{"compound": "LiMgPtSn", "space_group": "F-43m", "method": "r2SCAN+rVV10", "B0 [GPa]": 102}
{"compound": "MgZn2S3", "space_group": "Cmc2_1", "method": "Boltzmann equation in r2SCAN", "off-diagonal fraction κOD/κL at 300 K (BTE, r2SCAN) [%]": 0.90, "anisotropy factor κ_lat(max)/κ_lat(min) at T = 300 K from the BTE with the r2SCAN meta-GGA": 1.16, "smallest principal value of the lattice thermal conductivity tensor at 300 K from the Boltzmann transport equation with r²SCAN [W m⁻¹ K⁻¹]": 14.48, "mean phonon Γ/ω at 300 K (r2SCAN BTE) [%]": 1.33, "average κL at 300 K (BTE, r2SCAN) [W m⁻¹ K⁻¹]": 15.59}